Calculated properties

Formula	Symmetry	Case	Method	Hf-O bond length (most elongated bond of this type) under a tensile strain of 5.6% [Å]	Hf-O bond length (most elongated bond of this type) under a tensile strain of 6.2% [Å]	Hf-O bond length (most elongated bond of this type) under a tensile strain of 7.5% [Å]
HfO2	#14	monoclinic baddeleyite phase, a < b < c, β = 100°, [101] tension, all other stress components relaxed	DFT-r2SCAN	2.432	2.476	2.592